An O atom (bonded to 1 In and 2 Ga at 1.82 to 2.26 Å) (the lower in coupling of 2 such) in amorphous multicomponent oxide with In, Ga and Zn cations in a mole ratio of 2:3:1 (defect-free quenched configuration #3) was studied in r²SCAN (remark: such values missed their lab check; a learned potential made the glass), where its NQCC C_Q for ¹⁷O equals 4.88 MHz and its asymmetry parameter of the nuclear quadrupole interaction equals 0.67.
Within r²SCAN+rVV10//rev-vdW-DF2, N2O* → N2* + O* on Mo(110) precovered with 2.7 CH2CHCH2/nm² (simulation cell of 1.12 nm² in the surface plane) (remark: not checked against measurements; an adsorbed state may be short-lived; it may split as it lands) is found to have a ΔE_r (each adsorbed species calculated separately) of -3.29 eV.